Simulation summary

formula; space group; system; observed; theory; bulk modulus K [GPa]
wulfenite (PbMoO4); I41/a; on the r2SCAN structure; bulk modulus 64 GPa (scheelite type, high-pressure unit-cell compression); RPA; 73
zinc-blende ZnS; F-43m; -; bulk modulus 77.1 GPa (sphalerite, 298 K, adiabatic, from single-crystal constants); PET-MAD, Reuss's bound at 300 K, on a structure that the potential relaxed and DFT didn't; 73
hexagonal titanium diboride; -; -; bulk modulus 252 GPa (hexagonal, from single-crystal elastic constants); PBEsol; 266
zinc-blende GaSb; F-43m; -; bulk modulus 56 GPa (zincblende); B3LYP; 44